r2SCAN meta-GGA run on anion-substituted WZ ZnO ([Se] = 2.08% of anions), Zn48O47Se supercell, cell relaxed to zero stress, no domain walls (remark: not checked against measurements) finished: piezoelectric coefficient e33 = 1.25 C m⁻², piezoelectric coefficient e31 = -0.62 C m⁻², piezoelectric coefficient e15 = -0.49 C m⁻², piezoelectric stress constant e31,f of a clamped thin film = -1.25 C m⁻²
HSE06 hybrid DFT run on α-AlTi3C2 (remark: not checked against measurements) finished: Sharvin conductance per unit area through the (0001) plane = 0.173 ×10¹⁵ S/m², Sharvin conductance per unit area through the (10-10) plane = 0.452 ×10¹⁵ S/m², Sharvin conductance per unit area through the (11-20) plane = 0.438 ×10¹⁵ S/m², Sharvin conductance per unit area through the (10-11) plane = 0.449 ×10¹⁵ S/m², orientation-averaged ballistic conductance per unit area = 0.374 ×10¹⁵ S/m²
r2SCAN meta-GGA run on InAs (space group F-43m) doped with Ge to 1.1×10²¹ cm⁻³ (6.25% substitution of In), periodic impurity array (q = 0), undoped r2SCAN+rVV10 latt. params., w/o SOC (remark: the same calculation in HSE06 missed its lab check; the sampled k-points may miss some valleys) finished: increase in the optical gap ΔE_g,opt (undoped host, equal electron density in jellium) = 1.555 eV, electron optical effective mass (undoped host, same electron concentration, jellium background) = 0.256 m_e, unscreened ħω_p (undoped host, same electron count, jellium background) = 2.45 eV
r2SCAN meta-GGA run on ferroelectric orthorhombic HfO2, Ta at the Hf position, charge-state-specific ground-state geometry (remark: the supercell may bias an open shell's anisotropy; not checked against measurements) finished: strain derivative of the defect formation energy, dE_f/dε, for biaxial tension in the (001) plane, q = -1, E_F at the VBM = -11 meV/%, strain derivative of the defect formation energy under uniaxial tension along [100], charge state -1, Fermi level at the VBM = 26 meV/%
RPBE//rev-vdW-DF2 run on surface step RuH2(PF3)(ads) → RuH2(ads) + PF3(ads) on CsCl-structured RuSi(110) with mixed Ru/Si termination (remark: no saddle was found on the path) finished: forward barrier on the proposed reaction coordinate, measured from the adsorbed reactant = 0.78 eV
r²SCAN+rVV10 run on clean monoclinic WO3(001) substrate after AlCl3 adsorption, intact molecule, surface coverage 0.92 nm^-2 finished: adsorbate net charge from Bader analysis = 0.16 e, adsorption-induced vacuum level shift = 0.61 eV
HSE06-D3//r²SCAN+rVV10 run on AlCl3 on the bare AlN(10-10) surface, intact molecule, surface coverage 1.08 nm^-2 (remark: not checked against measurements; counts from the monomer, though the vapour can be largely dimers; at best metastable, as a reacted form is lower in r2SCAN+rVV10) finished: E_ad (negative values indicate attraction to the surface) = -4.66 eV
r²SCAN+rVV10 run on SiMe3(OMe) adsorbed on α-cristobalite SiO2(101) with 2.4 OSiMe3 and 2.4 OH per nm², intact molecule, surface coverage 0.61 nm^-2 (remark: distant slab atoms move, so it may depend on the cell's size; one of several forms of this termination) finished: deformation energy of the surface = 0.33 eV, E(adsorbate in adsorbed geometry) − E(relaxed free adsorbate) = 0.04 eV, E_int between the deformed adsorbate and surface = -0.98 eV, change in nonlocal dispersion energy on adsorption = -0.51 eV
ωB97M-V//ωB97X-D3(BJ) run on gaseous WCp⁺, cation of: (cyclopentadienyl)tungsten (remark: a ground state's spin is unsure; the ion may have a lower form) finished: ground-state multiplicity = 5
harmonic transition-state theory on optB88-vdW//rev-vdW-DF2 run on the reaction CH3NH* → CH2NH* + H* on Si-terminated Mo5Si3(110) (remark: the same calculation in rev-vdW-DF2 missed its lab check on barriers) finished: log10 of the forward rate constant in s⁻¹ at 200 °C = -4.6, log10 of the forward rate constant in s⁻¹ at 300 °C = -1.5, log10 of the forward rate constant in s⁻¹ at 400 °C = 0.7, 300 °C reverse rate constant per site at unit coverages, log10(k/s⁻¹) = -1.2
rev-vdW-DF2 run on cyclic CH2CH2CH2CHCHCH adsorbed on the Si-terminated TiSi(210) surface (lattice parameters b < c < a) finished: q_ads (Bader) = -0.61 e, work function change upon adsorption at one adsorbate per 0.97 nm² = -0.76 eV, highest harmonic vibrational frequency of the adsorbate = 3058 cm⁻¹
optB88-vdW//rev-vdW-DF2 run on Co(iPr-amd)2 adsorbed on Co/Si-terminated CoSi(100), iPr-amd: N,N'-diisopropylacetamidinate (remark: the same calculation in rev-vdW-DF2 missed its lab check on binding energies; close to its periodic image, so may depend on the cell's size) finished: Gibbs adsorption energy within the harmonic approximation at 200 °C and 10 Pa = -2.55 eV, Gibbs adsorption energy within the harmonic approximation at 300 °C and 10 Pa = -2.17 eV, Gibbs adsorption energy within the harmonic approximation at 400 °C and 10 Pa = -1.79 eV
transition-state theory on optB88-vdW//r²SCAN+rVV10 (no better than guessing on published processes) run on TiN(111), with a full layer of NH in the places of the next N versus amorphous HfO2 with 6.7 OH per nm², initial uptake of tetrakis(dimethylamido)hafnium after the inhibitor (dimethylamino)trimethylsilane (100 Pa; a layer with a one-molecule gap in each cell wherever it stays), precursor supplied at 10 Pa (remark: r2SCAN+rVV10 missed its lab check on sticking probabilities; first steps on ideal surfaces, not a film's selectivity; one patch of a glass that a learned potential made; this approach missed its lab check on selectivity; uptake on HfO2 is rough) finished: log10 of the uptake rate on NH-covered TiN over that on HfO2 (150 °C) = -6.5, log10 of the uptake rate on NH-covered TiN over that on HfO2 (250 °C) = -6.8
r2SCAN meta-GGA run on amorphous In-Zn-O with In:Zn = 1:1, Zn atom (bonded to 4 O; 3.75 Å from the defect) at an O vacancy holding one H (charge +1; as H on metal; the missing O was bonded to 3 In and 1 Zn; nearest metals Zn at 2.0 Å, In at 2.2 Å, In at 2.2 Å, In at 2.7 Å and Zn at 3.3 Å) (remark: such values missed their lab check; a learned potential made the glass) finished: ⁶⁷Zn NMR quadrupolar coupling parameter C_Q = 21.0 MHz, electric-field-gradient (EFG) asymmetry η = 0.69
r²SCAN+rVV10 on rescaled r²SCAN geometries run on cubic Al (Fm-3m), N–vacancy complex, N neighboring 4 Al, incl. vacancy formation, μ_N from NH3 with H2 as product (remark: not checked against measurements; a site further from the vacancy may bind it more) finished: solution energy without ZPE correction = 0.92 eV, solution energy including r2SCAN zero-point energy = 0.51 eV
RPBE//rev-vdW-DF2 run on the reaction C2* → 2 C* on Rh(211) (remark: not checked against measurements) finished: ΔE_rxn (species adsorbed separately) = -0.50 eV
HSE06 hybrid DFT run on Co-substituted polar orthorhombic HfO2 with Co on 9.38% of cation sites and 4.69% of the O sites vacant to compensate it, fully relaxed, single Hf29Co3O61 SQS (remark: not checked against measurements) finished: lattice parameter a = 5.204 Å, unit-cell dimension along the b axis = 5.037 Å, unit-cell edge c = 5.066 Å
RPBE run on Cl at the Mo(110)/TiN(111) coincidence interface with Ti-terminated TiN, one solute atom per 0.98 nm², with TiN strained 0.2% and -2.7% to fit a 14:13 surface-cell match at 0.8° rotation (remark: the same calculation in r2SCAN missed its lab check; an idealized interface, with no sites tried inside the TiN) finished: Rice-Wang strengthening energy per solute atom (positive = strengthening, negative = embrittling), solute remaining on the TiN surface = -5.36 eV
r²SCAN on r²SCAN+rVV10 geometries run on non-crystalline InGaZnO4 carrying 6.9 OH per nm² of surface, N atom (bonded to 2 C and Sn, and to Ga of the surface; one of 2 alike) of intact adsorbed Sn(NMe2)4, surface coverage 0.86 nm⁻² (remark: one small patch, and a learned potential made the glass; the surface is metastable, as it has a lower form; at best metastable, as a reacted form is lower) finished: ground-state partial charge on N from Bader analysis = -1.20 e, Q_Bader of N (final state, incl. core-hole charge) = -1.18 e, change in adsorbate Bader electron population from the ground state to the core-hole state (overestimates electron transfer) = 0.21, range of initial-state N 1s core-level shifts among like atoms (max − min) = 0.18 eV
r²SCAN+rVV10 on rev-vdW-DF2 geometries run on bare W(110), ordered monolayer of the phosphonic acid C12H11O3P (R-PO(OH)2 → RPO3H* + ½ H2, R = biphenyl-4-yl), 4.04 molecules per nm², 2 per cell (remark: not checked against measurements) finished: grafting energy per molecule from the vapour onto the ungrafted surface (favourable when negative) = -3.60 eV, bare-surface work function Φ_0 = 5.02 eV
rev-vdW-DF2//r²SCAN+rVV10 run on monolayer MoS2, with one top S in 16 missing, etch step SOCl2(g) → Cl (on 3 Mo) + SOCl (near the surface, with no covalent bond to it) (SOCl2 breaking its S-Cl bond), 1.40 nm² supercell (remark: not checked against measurements; the path was followed in a higher electronic state) finished: product energy relative to the separated reactants = -1.08 eV
a mean-field microkinetic model on RPBE//rev-vdW-DF2 (worse than guessing on published processes) run on thermal NiSi ALD with the precursor [Ni(tmeda)Cl2] pulsed before the co-reactant SiH3N(CH3)2 on the mixed Ni–Si termination of NiSi(111), doses: 10 Pa for 2 s then 100 Pa for 10 s, with 5 s purges, tmeda: tetramethylethylenediamine (remark: this model missed its lab check; growth from the precursor alone may be false; the model has no sink for the precursor's carbon, so any that stays limits growth; no sign that the precursor is stable; some by-products' volatility is assumed; the precursor may be bound too weakly, as this method favours another spin; a dose's limit may be the assumed depth at some temperatures) finished: atomic layer deposition window, upper temperature (scanned 50–400 °C) = 400 °C
HSE06 on r²SCAN geometries run on amorphous In-Ga-Zn oxide (In:Ga:Zn = 1:1:2), O atom (bonded to 2 Ga and 1 Zn; 2.90 Å from the defect) at interstitial H (charge -1; as H on metal; nearest metals Ga at 1.6 Å, Zn at 2.1 Å, Zn at 3.0 Å, In at 3.2 Å and Zn at 3.3 Å) (remark: such values missed their lab check; a learned potential made the glass; usually not the lowest form at this charge; includes a lasting rearrangement of the glass) finished: ¹⁷O quadrupolar coupling constant C_Q = 4.59 MHz
rev-vdW-DF2 run on two-layer ZrSe2 with antiparallel alignment and atomic planes ordered AbC AcB from bottom to top, biaxial strain of -4%, stacking sequence read from the bottom up, capital letters denote anions (remark: not checked against measurements; rough, as the gap is nearly or fully closed) finished: VBM energy with the top-side vacuum level set to zero = -5.287 eV, energy of the conduction band bottom with the top-side vacuum level set to zero = -5.482 eV
r²SCAN-D4//PBE0-D3(BJ) run on gas-phase reaction Pd(PMe3)4 → Pd(PMe3)3 + PMe3 (remark: not checked against measurements) finished: bond dissociation enthalpy at 298 K = 86.1 kJ mol⁻¹
HSE06+rVV10 on r²SCAN+rVV10 geometries run on one chromium atom on an unsupported, defect-free monolayer of 1T-PtS2 (remark: the same calculation in r2SCAN+rVV10 missed its lab check) finished: binding energy at the most stable site, relative to the free atom (positive = bound) = 2.08 eV, transition-state energy for penetration relative to the free atom = 0.42 eV
ωB97M-V/SMD//B3LYP-D4 run on aqueous silicon nitride etch step in which water breaks the Si-N bond of the model cluster Si(NH2)3-NHSiH3 with the help of F⁻, associative attack at 1 molar etchant, with 3 more water molecules included explicitly (remark: this method missed its lab check; ωB97M-V's Si-N barriers are far below those from measured etch rates) finished: gas-phase electronic contribution to ΔG‡ at 25 °C = 23.4 kJ mol⁻¹, continuum solvation contribution to ΔG‡ at 25 °C = 6.2 kJ mol⁻¹, ZPE contribution to ΔG‡ at 25 °C = 0.3 kJ mol⁻¹, thermal enthalpy contribution to ΔG‡ at 25 °C = -5.5 kJ mol⁻¹, entropy term (-TΔS) of the free energy barrier at 25 °C = 64.5 kJ mol⁻¹
RPBE//rev-vdW-DF2 run on C-covered NbSi2(10-12) surface with Si termination (atomic C adlayer), 1.53 nm² surface supercell (remark: not checked against measurements; the surface itself rearranges; at best metastable in rev-vdW-DF2; lies above a mixture of thinner and denser layers in rev-vdW-DF2) finished: average formation energy per adsorbate with respect to CH4 and H2 gases, 7.8 adsorbates/nm² = 2.55 eV, average formation energy per adsorbate with respect to CH4 and H2 gases, 9.1 adsorbates/nm² = 2.64 eV, average formation energy per adsorbate with respect to CH4 and H2 gases, 9.8 adsorbates/nm² = 2.66 eV
HSE06 hybrid DFT run on V_N near the Al2O3/Al0.25Ga0.75N(0001) interface, 1.5 Å into the Al0.25Ga0.75N from interface 1, the Ga face, (0001), of Al0.25Ga0.75N against Al2O3, total charge +2, reaction: H in the N vacancy → the vacancy + H on a nearby anion (remark: one path at one site in one model; the products have a lower arrangement; not checked against measurements) finished: E_TS − E_FS = 0.99 eV, reaction energy ΔE_r (E_FS − E_IS) = 0.81 eV
scalar-relativistic r²SCAN run on an isolated pair of neutral Ag and I atoms, lowest electronic state found finished: ε_HOMO(R = 0.35 Å) = -5.38 eV, ε_HOMO(R = 0.4 Å) = -5.40 eV, ε_HOMO(R = 0.45 Å) = -5.47 eV, ε_HOMO(R = 0.5 Å) = -4.98 eV, ε_HOMO(R = 0.6 Å) = -4.33 eV, ε_HOMO(R = 0.7 Å) = -2.79 eV
PBE0-D3(BJ) run on gas-phase reaction SiHMe3 + NH3 → SiHMe2(NH2) + CH4 finished: imaginary frequency of the transition state (absolute value) = 982 cm⁻¹, TS N-H bond distance (cleaving bond) = 1.141 Å, TS Si-C bond distance (cleaving bond) = 2.433 Å, forming C-H bond length in the transition state = 1.591 Å, forming Si-N bond length in the transition state = 1.890 Å
B2GP-PLYP-D3(BJ)//ωB97X-D3(BJ) run on gaseous Ni(CO)4, name: tetracarbonylnickel (remark: this method's mean absolute error is over its lab check's limit; the double hybrid and the other functionals disagree) finished: adiabatic ionization energy (AIE) = 10.26 eV